First-principles data

[GGA-PBE] Al2YBN4 (Pm), in the ScAl2BN4 lattice: average nearest-neighbor distance = 1.732 Å, Y-site bond length averaged over the 4 nearest neighbours = 2.139 Å